With r2SCAN+rVV10 with HSE06 band edges, we obtain for Pnma LaInO3(110) on P63/mmc WSe2(0001) a valence offset (film less substrate) of -1.70 eV and a conduction offset (film less substrate) of 1.23 eV.

With r2SCAN+rVV10 with HSE06 band edges, we obtain for hexagonal MoSe2(0001)/trigonal SnSe2(0001) a valence offset (film less substrate) of 0.846 eV and a conduction offset (film less substrate) of 0.978 eV.

With r2SCAN+rVV10, we obtain for Ag(111)/SrF2(111) (fluorite structure) (remark: this method failed a lab check: a work of adhesion's change between two substrates) a work of separation of 0.430 J/m², a work of adhesion (at most twice the metal's surface energy) of 0.428 J/m² and a contact angle of 131 degrees.

With r2SCAN+rVV10 with HSE06 band edges, we obtain for tetragonal Ga2Te5(101)/trigonal SrZn2As2(10-11) a valence offset (film less substrate) of -1.14 eV and a conduction offset (film less substrate) of -0.729 eV.

Calculations on cubic InP(100) on cubic Li3NbO4(100), lattice match 2 with r2SCAN+rVV10 yield a work of separation of 0.606 J/m², a shortest distance across of 2.20 Å and an interface dipole of 1.02 eV.

With r2SCAN+rVV10, we obtain for Pnnm OsP2(101) on Fd-3m Ge(110), fit 3 a work of separation of 2.24 J/m², a shortest distance across of 2.39 Å and an interface dipole of 0.292 eV.

With r2SCAN+rVV10, we obtain for hexagonal MnAs(10-10) on cubic SiC2N4(110) a shortest distance across of 1.98 Å and an interface dipole of 0.155 eV.

Calculations on monoclinic Ga4GeO8(001)/hexagonal MoTe2(0001) with r2SCAN+rVV10 with HSE06 band edges yield a valence offset (film less substrate) of -3.45 eV and a conduction offset (film less substrate) of -0.414 eV.